{"compound": "dehydrated amorphous SiO2 with strained, exposed Si sites and 1.4 free OH/nm²", "system": "C atom (bonded to 3 H and Si; C-Si 1.85 Å) of intact adsorbed SiMe3(NMe2), adsorbate coverage of 0.69 per nm²", "method": "PBEsol ΔSCF on r²SCAN+rVV10 geometries", "remark": "its lab check passed, but had no case like this; one small patch, and a learned potential made the glass; the surface is metastable, as it has a lower form", "core-level C 1s binding energy (from the vacuum level of the adsorbate-free surface, calibrated to one measured line) [eV]": 289.84}
{"compound": "bare Ru(0001) surface", "system": "C atom (bonded to H and 2 C, and to 2 Ru of the surface; one of 3 alike) of intact adsorbed Mo(C6H6)2, adsorbate coverage of 0.99 per nm²", "method": "PBEsol ΔSCF on r²SCAN+rVV10 geometries", "remark": "its lab check passed, but had no case like this; partly dissociated, with a bond stretched by over 18%; at best metastable, as a reacted form is lower", "core-level C 1s binding energy (from the Fermi level, calibrated to one measured line) [eV]": 284.90}